Formula	Symmetry	Case	Theory	Strain-induced change in total energy [meV/atom]	Average in-plane stress (tensile positive) [GPa]
Si3GeSn2	I-4m2	+1% biaxial strain in the (001) plane	GFN1-xTB (tight binding)	1.319	0.811
rhombohedral MgGeN$_{2}$	R3m	+2% (10$\bar{1}$0) biaxial strain	PET-OMat-S (machine-learned potential)	7.691	4.900